First-principles data

one Zr atom on free-standing pristine monolayer 1T-SnS2 / RPBE on r²SCAN+rVV10 geometries (remark: the same calculation in r2SCAN+rVV10 missed its lab check; may not be converged; a lower state that displaces an atom of the sheet isn't counted) / binding energy (at its deepest site, against the free atom, positive if bound) 5.97 eV
amorphous oxide with a metal composition of In:Ga:Zn = 2:1:3, O atom (neighbours Ga at 1.84 Å (which has 4 O), Zn at 1.87 Å (4 O), In at 2.19 Å (6 O); 2.65 Å from the defect) at an O vacancy (charge +2; the missing O was bonded to 2 In and 1 Zn; nearest metals In at 2.3 Å, In at 2.5 Å, Zn at 2.8 Å, Ga at 2.9 Å and Ga at 3.0 Å) / LAK with a full core hole on r²SCAN geometries (remark: such values missed their lab check; a learned potential made the glass) / shift of the onset of the O K-edge absorption (relative to the same atom without the defect) -0.47 eV / shift of the centroid of the O K-edge absorption (relative to the same atom without the defect) 0.33 eV
Al–N bond cleavage in AlCl2(H2O)-NH2 (a cluster model of AlN) by HF in aqueous solution, 3 extra explicit H2O, [etchant] = 1 M, incoming ligand coordinates to the metal first / DLPNO-CCSD(T)/CBS//B3LYP-D4 plus ωB97M-V/SMD solvation (remark: this method missed its lab check; the change with temperature is unreliable; the metal has fewer neighbors than in many solids, so may react far more easily than its film; the metal may hold too few waters; ωB97M-V's barriers on metals are below measured ones) / log10 of the Eyring rate per bond in s⁻¹ (80 °C, 1 mol/L of etchant) 4.3
Rh(CH2CHCH2)3* + O* → Rh(CH2CHCH2)2(CH2CHCH)* + OH* over Rh(211) at an O precoverage of 7.9 per nm², surface cell area 1.78 nm² / RPBE//rev-vdW-DF2 (remark: the barrier may be far too high, as the path may not begin at the reactant's lowest pose; the layer rearranges into a higher form than its reference, and a lower one may exist; it binds differently on the clean surface; the clean surface's cell may differ in width) / energy of the transition state less that on the clean surface, both relative to the gas 3.74 eV
cyclo[CCCCHCHCH]* + * → cyclo[CCCCCHCH]* + H* on Ti5Si3(0001) (Si/Ti-terminated) / rev-vdW-DF2 (remark: this method missed its lab check; the program warned about an electronic state) / activation barrier from the adsorbed reactant 2.37 eV
PSG with a 1:8 P:Si atomic ratio (modeled as Si32P4O74), one NO molecule, at one cell's bottleneck, in a ring of 6 Si, 2 P and 8 O atoms, centred 1.5 Å from the nearest atom of the undisturbed glass, closest contact N to O 2.16 Å / PBE0-D3(BJ) on r²SCAN+rVV10 geometries (remark: not checked against measurements; the glass is a bond-switching model; the search can miss sites where the gas takes an electron or reacts) / barrier to permeation (highest point of the easiest path through the glass, relative to the free gas) 1.01 eV / barrier to diffusion (highest point of the easiest path through the glass, relative to the lowest site) 1.24 eV
initially clean Mo(110) with 10.7 H atoms added per nm², recoil ejection of MoH from the surface, collective kick of the MoH unit (shared ligands in) along the surface normal, outward, 10 Mo–Mo, 2 Mo–H and 2 H–Mo bonds to the surface, Mo at −1.06 Å relative to the highest atom, 0.84 nm² cell, 0 K / DFT (r2SCAN) (remark: this method missed its lab check on differences between elements' cohesive energies) / frozen-atom removal energy (to take neutral MoH far away with every atom frozen) 8.62 eV
clean Ta-terminated θ-TaN(0001) surface with an adsorbed Mg_4 cluster, before reaction with the surface / RPBE (remark: the same calculation in r2SCAN+rVV10 missed its lab check; the heaped form may be barely stable, or a saddle) / energy of the heaped or upright form less the flat-lying form 1.30 eV
H12Si108 model of a-Si:H with 10% H, reaction Si-Si + CH3OH → Si-OCH3 + H-Si of one molecule with one Si-Si bond, at one 2.45 Å bond picked for a low transition state, with the attacked Si bonded to 1 H and 3 Si, and the leaving Si to 4 Si at angles of 109°, 119° and 122° to the bond, in the product / r²SCAN+rVV10 (remark: a learned potential made the glass) / Bader charge of the attacked Si 1.47 e / Bader charge of the leaving Si 0.63 e / Bader charge of the molecule's O -1.40 e / Bader charge of the transferred H -0.64 e
Co(CO)4 adsorbed on Al/Co-terminated CoAl(110) precovered with 4.4 CH3 per nm², 0.91 nm² cell / rev-vdW-DF2 (remark: the layer rearranges into a higher form than its reference, and a lower one may exist; a pose with a barely broken bond is lower; an adsorbed state may be short-lived; it may split as it lands) / net Bader charge on the adsorbate -1.18 e / work function change on adsorption 1.45 eV / highest harmonic wavenumber of the adsorbate 1985 cm-1
dissociation of adsorbed SiH3Cl into adsorbed SiH3 and Cl on CH2CHCH2-precovered Co/Si-terminated CoSi(100) (3.4 CH2CHCH2/nm²), surface cell area 1.17 nm² / rev-vdW-DF2 (remark: this method missed its lab check on clean surfaces' barriers; the layer rearranges into a higher form than its reference, and a lower one may exist) / reverse activation barrier from the separately adsorbed products 0.97 eV / energy of the transition state relative to the gas-phase reactant -0.24 eV / energy of the transition state less that on the clean surface, both relative to the gas 0.93 eV
ordered Ga₀.₂₅Al₀.₇₅P (#215), bismuth substituting for aluminum, ordered phase of the alloy / DD-RSH-CAM / distance from the Bi atom to its nearest neighbour, P (charge +2) 2.56 Å / displacement of the Bi atom from the lattice site (charge +2) 0.00 Å / distance from the Bi atom to its nearest neighbour, P (charge +1) 2.63 Å / displacement of the Bi atom from the lattice site (charge +1) 0.00 Å
bixbyite Y2O3, Ca incorporated on the Y sublattice (Ca_Y), charge 0, spin 1/2, on the Y site with 6 O at a mean 2.28 Å, about C1 symmetry, nucleus: Y with 6 O at 2.22 to 2.31 Å, 2.3 Å from the atom with the most spin / PBEsol on HSE06 geometries (remark: a lower, rearranged state exists) / net spin on the atom (in its Voronoi cell) -0.008 electrons
the reaction CCHCH2CHCCHCHC* + O* → CCHCHCHCCHCHC* + OH* on Pt(111) / harmonic transition-state theory on optB88-vdW//rev-vdW-DF2 (remark: the same calculation in rev-vdW-DF2 missed its lab check on barriers) / log10 of the forward rate constant in s⁻¹ (200 °C, per site at unit coverages) -1.7 / log10 of the forward rate constant in s⁻¹ (300 °C, per site at unit coverages) 1.0 / log10 of the forward rate constant in s⁻¹ (400 °C, per site at unit coverages) 2.9 / log10 of the backward rate constant in s⁻¹ (300 °C, per site at unit coverages) 2.0
regular Si-N bond near the interface of nitrided SiO2 on Si0.75Ge0.25(110) strained to Si, 0.2 Å into the amorphous SiO2 from interface 1, total charge 0, reaction: Si-N + H2 → Si-H + H-N / r²SCAN+rVV10 (remark: one path at one site in one model; may include a change elsewhere in the stack; not checked against measurements) / energy of the initial state relative to the neutral site alone and H2 in the gas 1.06 eV / energy of the transition state relative to the neutral site alone and H2 in the gas 2.07 eV / energy of the final state relative to the neutral site alone and H2 in the gas 0.24 eV
a single Zn adatom at an A step (with a square microfacet) of Os(0001) / RPBE (remark: the same calculation in r2SCAN+rVV10 missed its lab check on barriers) / hopping barrier on the upper terrace 0.068 eV / hopping barrier along the step's foot 0.479 eV / Ehrlich-Schwoebel barrier by a hop (descent saddle less terrace saddle) -0.098 eV